compound & space group & functional & result \\
\hline
indium antimonate & #109 & r2SCAN+rVV10 & computed least direct gap 1.18 eV \\
NaLu$_2$Ir & #225 & GGA-PBE & formation energy -0.3 eV/atom \\